First-principles data

compound; case; theory; remark; result
W_6/CH3–Si(111) (one CH3 on each top-layer Si atom); lowest-energy isomer identified, without surface reaction; rev-vdW-DF2; "the same calculation in r2SCAN+rVV10 missed its lab check; rests on an intact structure that is metastable against reacting with the surface"; "energy per atom to break the cluster up completely into isolated adatoms on the surface 4.85 eV; energy required to detach a single atom from the cluster onto the bare surface as an isolated adatom 6.29 eV; energy cost of dividing into two surface-bound clusters with 4 and 2 atoms 7.78 eV; energy cost of dividing into two surface-bound clusters with 3 and 3 atoms 8.08 eV"
gas-phase reaction Cd(OEt)2 → Cd(OEt) + OEt; -; CCSD(T)//PBE0-D3(BJ); not checked against measurements; bond dissociation energy at 298 K (as an enthalpy) 288.7 kJ/mol